ScIrSi3 (I4mm) (+3% uniaxial strain along [110]) was studied in GGA-PBEsol, where its density of states within about 0.2 eV of the Fermi level equals 0.326 states/eV per atom, its energy relative to the unstrained cell equals 4.025 meV/atom and its uniaxial stress, positive in tension equals 2.785 GPa.

Within rSCAN, CuSb2GaTe5 (P3m1) is found to have a density of states within about 0.2 eV of the Fermi level of 0.239 states/eV per atom.